Computed values

crystal  symmetry  system  theory  remark  result
SrMg4AsP7  P1  -  optB88-vdW  -  calculated band gap 0.85 eV
TiTaC2  P4mm  -  optB88-vdW  -  density of states within about 0.4 eV of the Fermi level 0.296 states/eV per atom
ZrTiSe4  P2/m  -  optB88-vdW  -  density of states within about 0.2 eV of the Fermi level 0.207 states/eV per atom
ZnCdCu4O6  Pmm2  -  LDA  -  volume 10.1 Å³ per atom
BaZnGe  P63/mmc  +2.4% biaxial strain in the (0001) plane  LDA  without LO-TO splitting  highest zone-center phonon 193 cm⁻¹
NaSrInF6  P312  -  PBEsol  doubtful: two programs disagree under PBEsol; without LO-TO splitting  highest zone-center phonon 485 cm⁻¹
Ga4NP2As  R3m  at 6 GPa  rev-vdW-DF2  -  density of states within about 0.2 eV of the Fermi level 0.054 states/eV per atom
Na2H2Cl3F  Pm  -  HSE06  -  calculated band gap 6.36 eV